First-principles data

Within transition-state theory on ωB97M-V//r²SCAN+rVV10, the reaction [C5H13O2Si]* + Mo(CO)6 → [C5H13O2Si]Mo(CO)5* + CO at a full inhibitor layer of trimethoxy(propyl)silane (bound by Si(nPr)(OMe)3 + H* → SiC5H13O2* + CH4O; 2.8 per nm²), less one molecule per cell, on amorphous SiO2 with 4.1 OH per 100 Å² of surface (1.45 nm² cell, gas at 10 Pa) (remark: not checked against measurements; one patch of a glass that a learned potential made; the slab has a lower form; with estimated vibrations) is found to have a log10(k/s⁻¹) from the adsorbed state at 250 °C of -3.3.